Computed values

When gaseous PtCpMe3⁺ (doublet, cation of: (cyclopentadienyl)trimethylplatinum) is calculated with ωB97X-D3(BJ), the lowest Hirshfeld spin population on one methyl ligand is 0.05 and the highest Hirshfeld spin population on one methyl ligand is 0.07.